{"formula": "Ti2N2O", "sg": "Cmc21", "case": "(010) surface, 9.0 Å film", "xc": "DFT-HSE06", "E_vac − E_CBM [eV]": 2.23}